zinc blende cadmium sulfide in F-43m, no. 216, Mo<sub>i</sub> | r2SCAN meta-GGA (remark: the spin is unsure; a lower state may be missing) | Mo site-projected magnetic moment inside the PAW augmentation sphere, defect charge +2 3.12 μB | Mo site-projected magnetic moment inside the PAW augmentation sphere, defect charge +1 3.50 μB
1T-hafnium disulfide in P-3m1, no. 164, Mo<sub>i</sub> | r²SCAN+rVV10 (remark: a lower state may be missing; the spin is unsure; this charge state isn't settled) | Mo site-projected magnetic moment inside the PAW augmentation sphere, defect charge +3 2.25 μB | Mo site-projected magnetic moment inside the PAW augmentation sphere, defect charge +2 1.73 μB
monoclinic arsenic triselenide, Mo<sub>As</sub>, 4e position, CN = 3 (Se), average neighbour distance 2.43 Å | r²SCAN+rVV10 (remark: a lower state may be missing; the spin is unsure) | Mo site-projected magnetic moment inside the PAW augmentation sphere, defect charge +1 1.68 μB | Mo site-projected magnetic moment inside the PAW augmentation sphere, defect charge 0 2.39 μB | Mo site-projected magnetic moment inside the PAW augmentation sphere, defect charge -1 1.67 μB | Mo site-projected magnetic moment inside the PAW augmentation sphere, defect charge -2 1.08 μB
MgAl2O4 spinel in Fd-3m, Mo on Mg's site | r2SCAN meta-GGA (remark: the spin is unsure) | Mo site-projected magnetic moment inside the PAW augmentation sphere, defect charge -2 3.11 μB
h-boron nitride, Mo<sub>B</sub> | r²SCAN+rVV10 (remark: the spin is unsure) | Mo site-projected magnetic moment inside the PAW augmentation sphere, defect charge -2 0.88 μB
t-zirconia, Mo<sub>i</sub> | r2SCAN meta-GGA (remark: the spin is unsure; a lower state may be missing; this charge state isn't settled) | Mo site-projected magnetic moment inside the PAW augmentation sphere, defect charge +5 0.64 μB | Mo site-projected magnetic moment inside the PAW augmentation sphere, defect charge +3 0.67 μB